According to BEEF-vdW on rev-vdW-DF2 geometries, an ordered monolayer of the alcohol C18H38O (R-OH → RO* + ½ H2, R = octadecyl) on Cu(111) (clean surface) (2-molecule cell, 5.21 molecules/nm²) (remark: not checked against measurements) has a grafting energy per molecule from the vapour onto the ungrafted surface (favourable when negative) of -0.74 eV and a work function of the bare surface of 4.99 eV.